First-principles data

[r²SCAN] titanium monoboride [#62]: rms atomic displacement of titanium per Cartesian direction at 0 K = 0.037 Å, rms atomic displacement of boron per Cartesian direction at 0 K = 0.054 Å
[r²SCAN] delafossite silver indium oxide: rms atomic displacement of silver per Cartesian direction at 0 K = 0.046 Å, rms atomic displacement of indium per Cartesian direction at 0 K = 0.034 Å, rms atomic displacement of oxygen per Cartesian direction at 0 K = 0.053 Å
[r²SCAN] tetragonal LaOF [P4/nmm]: rms atomic displacement of lanthanum per Cartesian direction at 0 K = 0.032 Å, rms atomic displacement of oxygen per Cartesian direction at 0 K = 0.057 Å, rms atomic displacement of fluorine per Cartesian direction at 0 K = 0.065 Å
[r²SCAN+U] Co2TeO6 [#136]: rms atomic displacement of cobalt per Cartesian direction at 0 K = 0.031 Å, rms atomic displacement of tellurium per Cartesian direction at 0 K = 0.026 Å, rms atomic displacement of oxygen per Cartesian direction at 0 K = 0.051 Å
[r²SCAN+rVV10] AgSbP2S6 [P-1]: rms atomic displacement of silver per Cartesian direction at 0 K = 0.062 Å, rms atomic displacement of antimony per Cartesian direction at 0 K = 0.045 Å, rms atomic displacement of phosphorus per Cartesian direction at 0 K = 0.048 Å, rms atomic displacement of sulfur per Cartesian direction at 0 K = 0.057 Å
[r²SCAN] CdCu2SiTe2S2 [#5]: rms atomic displacement of copper per Cartesian direction at 0 K = 0.054 Å, rms atomic displacement of cadmium per Cartesian direction at 0 K = 0.046 Å, rms atomic displacement of silicon per Cartesian direction at 0 K = 0.049 Å, rms atomic displacement of tellurium per Cartesian direction at 0 K = 0.039 Å, rms atomic displacement of sulfur per Cartesian direction at 0 K = 0.051 Å
[r²SCAN+rVV10] ZnBa2PN [#11]: rms atomic displacement of barium per Cartesian direction at 0 K = 0.040 Å, rms atomic displacement of zinc per Cartesian direction at 0 K = 0.045 Å, rms atomic displacement of phosphorus per Cartesian direction at 0 K = 0.056 Å, rms atomic displacement of nitrogen per Cartesian direction at 0 K = 0.067 Å
[r²SCAN+U] dibarium ferrite [#74]: rms atomic displacement of barium per Cartesian direction at 0 K = 0.035 Å, rms atomic displacement of iron per Cartesian direction at 0 K = 0.041 Å, rms atomic displacement of oxygen per Cartesian direction at 0 K = 0.062 Å
[r²SCAN] V5RbS8 [#8]: rms atomic displacement of rubidium per Cartesian direction at 0 K = 0.051 Å, rms atomic displacement of vanadium per Cartesian direction at 0 K = 0.044 Å, rms atomic displacement of sulfur per Cartesian direction at 0 K = 0.048 Å
[r²SCAN] Ta4Co2N [Fd-3m]: rms atomic displacement of tantalum per Cartesian direction at 0 K = 0.027 Å, rms atomic displacement of cobalt per Cartesian direction at 0 K = 0.040 Å, rms atomic displacement of nitrogen per Cartesian direction at 0 K = 0.048 Å
[r²SCAN] CoMo2B2 [#71]: rms atomic displacement of molybdenum per Cartesian direction at 0 K = 0.029 Å, rms atomic displacement of cobalt per Cartesian direction at 0 K = 0.036 Å, rms atomic displacement of boron per Cartesian direction at 0 K = 0.055 Å
[r²SCAN] ilmenite lithium niobate: rms atomic displacement of lithium per Cartesian direction at 0 K = 0.101 Å, rms atomic displacement of niobium per Cartesian direction at 0 K = 0.035 Å, rms atomic displacement of oxygen per Cartesian direction at 0 K = 0.057 Å
[r²SCAN] PbBaGeO4 [#19]: rms atomic displacement of barium per Cartesian direction at 0 K = 0.038 Å, rms atomic displacement of lead per Cartesian direction at 0 K = 0.037 Å, rms atomic displacement of germanium per Cartesian direction at 0 K = 0.037 Å, rms atomic displacement of oxygen per Cartesian direction at 0 K = 0.065 Å
[r²SCAN+rVV10] MgGaAlSe4 [I-4]: rms atomic displacement of magnesium per Cartesian direction at 0 K = 0.061 Å, rms atomic displacement of gallium per Cartesian direction at 0 K = 0.044 Å, rms atomic displacement of aluminum per Cartesian direction at 0 K = 0.053 Å, rms atomic displacement of selenium per Cartesian direction at 0 K = 0.045 Å
[r²SCAN+rVV10] Rb2PdP2 [Cmcm]: rms atomic displacement of rubidium per Cartesian direction at 0 K = 0.055 Å, rms atomic displacement of palladium per Cartesian direction at 0 K = 0.044 Å, rms atomic displacement of phosphorus per Cartesian direction at 0 K = 0.058 Å
[r²SCAN+rVV10] SnHgAg2S4 [#121]: rms atomic displacement of silver per Cartesian direction at 0 K = 0.061 Å, rms atomic displacement of mercury per Cartesian direction at 0 K = 0.049 Å, rms atomic displacement of tin per Cartesian direction at 0 K = 0.041 Å, rms atomic displacement of sulfur per Cartesian direction at 0 K = 0.057 Å